Compound, Theory, Shortest Rh-Rh distance [Å]
the Σ25 (534)[11-2] symmetric tilt grain boundary in fcc Rh, r2SCAN meta-GGA, 2.47